DFT results

hexagonal Rh3Ir3Pu2B4 [P6/mmm, #191], 1:1 superlattice; GGA-PBEsol; N(E) within ~0.4 eV of EF 1.071 states/eV per atom; spin polarization near EF 74.12 %; Voigt–Reuss–Hill shear modulus 119.1 GPa; polycrystalline Young's modulus (Hill) 308.4 GPa; C11 390.4 GPa; C12 156.2 GPa
rhombohedral AgAuNiRhMg4 [R-3m, #166], 2:2 superlattice; r²SCAN; N(E) within ~0.4 eV of EF 0.412 states/eV per atom
trigonal Cu4YLaLi2P4 [P-3m1, #164], 1:1 superlattice; r²SCAN; N(E) within ~0.4 eV of EF 0.074 states/eV per atom
rhombohedral WMoB4 [R3m, #160], 1:1 superlattice; DFT-LDA; N(E) within ~0.4 eV of EF 0.292 states/eV per atom
orthorhombic Zn4Eu2Si3Ge [Amm2, #38]; r²SCAN; N(E) within ~0.4 eV of EF 0.462 states/eV per atom; spin polarization near EF 61.15 %; maximum spin magnetic moment on a single atom 6.879 Bohr magnetons
tetragonal AlMn3Cr2 [P4/mmm, #123]; SOGGA; N(E) within ~0.4 eV of EF 0.871 states/eV per atom
tetragonal CoLaSi3 [I4mm, #107]; SCAN; N(E) within ~0.4 eV of EF 0.343 states/eV per atom
Ag2BiSb [Pmma], 1 + 1 superlattice; WC; N(E) within ~0.4 eV of EF 0.436 states/eV per atom
EuZnSi [P63/mmc]; mBEEF; N(E) within ~0.4 eV of EF 1.925 states/eV per atom; spin polarization near EF 96.90 %; maximum spin magnetic moment on a single atom 6.664 Bohr magnetons
monoclinic Al3ZrHf [C2, #5], 4:4 superlattice; LAK; N(E) within ~0.4 eV of EF 0.466 states/eV per atom
CuSF [C2/m]; HISS+SOC; N(E) within ~0.4 eV of EF 0.268 states/eV per atom
CsCl-type MnNi; GGA-PBEsol; N(E) within ~0.4 eV of EF 0.805 states/eV per atom; spin polarization near EF -41.29 %; maximum spin magnetic moment on a single atom 3.423 Bohr magnetons
TiTcPdAl [F-43m]; DFT-LDA (remark: doubtful: the average over energy may be far from the value at the Fermi level itself, and can even change the other way); N(E) within ~0.4 eV of EF 0.299 states/eV per atom
Zr2Al [Cmcm]; HSE; N(E) within ~0.4 eV of EF 0.653 states/eV per atom
orthorhombic Co2Ti2SiGe [Pmc21, #26], 4:4 superlattice; HSEsol; N(E) within ~0.4 eV of EF 0.458 states/eV per atom
tetragonal AuAg [P4/nmm, #129], 4:4 superlattice; GGA-PBEsol; N(E) within ~0.4 eV of EF 0.273 states/eV per atom
orthorhombic MnCrAs2 [Pmn21, #31]; GGA-PBEsol; N(E) within ~0.4 eV of EF 0.693 states/eV per atom; spin polarization near EF -8.97 %; maximum spin magnetic moment on a single atom 2.092 Bohr magnetons
Fe4Pt6CoNi [P4/mmm], 1 + 1 superlattice; r²SCAN; N(E) within ~0.4 eV of EF 0.736 states/eV per atom; spin polarization near EF -58.79 %; maximum spin magnetic moment on a single atom 3.279 Bohr magnetons
Sc2Pt2Pd2ZnCd [P-4m2], 1 + 1 superlattice; vdW-DF-cx; N(E) within ~0.4 eV of EF 0.440 states/eV per atom
monoclinic CuPdTe2Se2 [P2/m, #10], 1:1 superlattice; r²SCAN; N(E) within ~0.4 eV of EF 0.517 states/eV per atom
tetragonal GaNiAuPt [P4/mmm, #123], 2:2 superlattice; GGA-PBEsol (remark: doubtful); N(E) within ~0.4 eV of EF 0.727 states/eV per atom
monoclinic NiTi2ZrSi4 [Pm, #6]; r²SCAN; N(E) within ~0.4 eV of EF 0.546 states/eV per atom
hexagonal Au4AgSr [P-6m2, #187]; r²SCAN; N(E) within ~0.4 eV of EF 0.344 states/eV per atom
trigonal BiIn2Au2 [P3m1, #156]; GGA-PBEsol; N(E) within ~0.4 eV of EF 0.422 states/eV per atom
rhombohedral AlZnAu2Sc4 [R-3m, #166]; r²SCAN; N(E) within ~0.4 eV of EF 0.739 states/eV per atom
USi2 [I41/amd]; GGA-PBEsol; N(E) within ~0.4 eV of EF 2.007 states/eV per atom; Voigt–Reuss–Hill shear modulus 79.99 GPa; polycrystalline Young's modulus (Hill) 204.0 GPa; C11 212.3 GPa; C12 141.9 GPa; C13 98.41 GPa
orthorhombic GaPd2Sr [Pmmn, #59]; GGA-PBEsol; N(E) within ~0.4 eV of EF 0.348 states/eV per atom
monoclinic Al2Ni3Co [Cm, #8]; GGA-PBEsol; N(E) within ~0.4 eV of EF 0.874 states/eV per atom; spin polarization near EF -20.93 %; maximum spin magnetic moment on a single atom 0.838 Bohr magnetons
tetragonal AgRu4MoTi2 [P4/mmm, #123]; GGA-PBEsol; N(E) within ~0.4 eV of EF 0.676 states/eV per atom
cubic InS [Fm-3m, #225]; GGA-PBEsol; N(E) within ~0.4 eV of EF 0.435 states/eV per atom
orthorhombic NiMnCo2Fe4 [Pmmm, #47], 1:1 superlattice; DFT-LDA (remark: doubtful); N(E) within ~0.4 eV of EF 1.449 states/eV per atom; spin polarization near EF 6.36 %; maximum spin magnetic moment on a single atom 1.781 Bohr magnetons
MoWV8 [P4/n], 2 + 2 superlattice; EV93; N(E) within ~0.4 eV of EF 1.367 states/eV per atom